Simulation summary

C15 NbCo2 [Fd-3m], (211) surface plane
functional: r2SCAN meta-GGA
γ_surf: 2.78 J m-2

trigonal Sc6Nb3C8 [P-31m], (2-1-12) surface plane
functional: r2SCAN meta-GGA
γ_surf: 1.45 J m-2

SrPd2Bi2 [I4/mmm], (103) surface
functional: DFT (PBEsol)
γ_surf: 0.40 J m-2

cubic LiMgZrAl [F-43m], (210) surface plane
functional: r2SCAN meta-GGA
γ_surf: 1.22 J m-2

tetragonal Ti5O4 [I4/m], (110) surface plane
functional: r2SCAN meta-GGA
γ_surf: 1.46 J m-2

As2S3 [Ia-3], (110) surface
functional: r2SCAN+rVV10
γ_surf: 0.32 J m-2

rhombohedral Dy15SbO24 [R3], (10-11) surface plane
functional: r2SCAN meta-GGA
γ_surf: 1.23 J m-2

rhombohedral YScSb2 [R-3m], (10-14) surface plane
functional: r2SCAN+rVV10
γ_surf: 0.74 J m-2

monoclinic KNa11BiNb3O16 [Cm], (010) surface plane
functional: r2SCAN meta-GGA
γ_surf: 0.92 J m-2

orthorhombic Ba3Ru2O9 [Cmcm], (001) surface plane
functional: r2SCAN meta-GGA
γ_surf: 0.29 J m-2

orthorhombic CaIn2Se4 [Fddd], (011) surface plane
functional: r2SCAN+rVV10
γ_surf: 0.40 J m-2

rhombohedral Sc2TaRe3 [R-3m], (0001) surface plane
functional: r2SCAN meta-GGA
γ_surf: 2.64 J m-2